Calculated properties

HLE16 run on Na4Li4HfTiO8 [P-1] (remark: doubtful) finished: mean electron mass = 3.59 electron masses
MS2 run on Ge2SSe [Pmn21], biaxial ε∥ = -0.8%, (010) plane (remark: doubtful) finished: mean electron mass = 0.30 electron masses
OFR2 run on GeTiO3 [P4mm], at p = 12 GPa (remark: doubtful) finished: mean electron mass = 0.96 electron masses
SCAN run on bismuth sesquioxide (Bi2O3) [P-421c], biaxial ε∥ = -0.5%, (001) plane finished: mean electron mass = 0.32 electron masses
DFT (PBEsol) run on BaYAlO4 [Imma] finished: mean electron mass = 0.49 electron masses
DFT (r2SCAN) run on SrCaLu4O8 [Amm2] finished: mean electron mass = 0.67 electron masses
DFT (PBEsol) run on LaAgTiO4 [P4/nmm], at 12 GPa finished: mean electron mass = 0.89 electron masses
DFT (PBEsol) run on Ca2ZrSnS6 [P21/c], biaxial ε∥ = +0.8%, (001) plane finished: mean electron mass = 0.47 electron masses
DFT (r2SCAN) run on Ba2PH [P4/nmm] finished: mean electron mass = 0.32 electron masses
DFT (r2SCAN) run on RaMgSbH [P3m1] finished: mean electron mass = 0.29 electron masses
hybrid DFT (HSE06) run on HgCoC4N4Se4 [I-4], biaxial ε∥ = +1.6%, (001) plane finished: mean electron mass = 5.78 electron masses
DFT (PBEsol) run on GaLuO3 [R3m], cell parameters taken from GaInO3 finished: mean electron mass = 0.26 electron masses